When CF(ads) on clean Co(0001) (coverage 1.19 per nm², intact) is calculated with r²SCAN+rVV10, the shortest C(adsorbate)-Co(surface) bond length is 1.87 Å and the maximum change in C–F bond length upon adsorption is 0.041 Å.